First-principles data

- ZrSc₂CaO₆ (space group R-3): HSE06 hybrid DFT (remark: doubtful) directionally averaged hole effective mass (harmonic mean) 1.162 mₑ
- ZnPtSr (space group P4/nmm): PET-MAD-S 1.6 (machine-learned potential) bulk modulus B 56 GPa
- Zn₇STe₆ (space group R-3m): SevenNet-0 (machine-learned potential) (remark: without LO-TO splitting) highest phonon wavenumber at q = 0 (without LO–TO splitting) 169 cm⁻¹
- Ga₃MgSr (space group I-4m2): HSE06 hybrid DFT mean density of states in a window of roughly ±0.2 eV centred on E_F 0.219 states/eV per atom, isotropic shear modulus μ (Hill approximation) 39.40 GPa, aggregate Young's modulus Y (VRH) 93.28 GPa, elastic tensor component C11 88.32 GPa, elastic tensor component C12 30.14 GPa, elastic tensor component C13 24.66 GPa
- TiRh2Al (space group P4/mmm): r2SCAN meta-GGA average volume per atom 14.1 Å³ per atom
- In₂PtLi (space group Fm-3m): DFT (PBEsol) heat of formation -0.53 eV/atom
- ordered Hf₁.₅Ti₀.₅Sn (space group Fmm2): PET-OMat-S (machine-learned potential) heat of formation -0.23 eV/atom
- ordered Mg₀.₅Cd₀.₅Se₀.₅S₀.₅ (space group Pmm2): r2SCAN0 (remark: doubtful: it includes the strain energy of another functional's geometry) E_mix (ref. MgCdS₂ and MgCdSe₂, both Pmmn) 18.58 meV per atom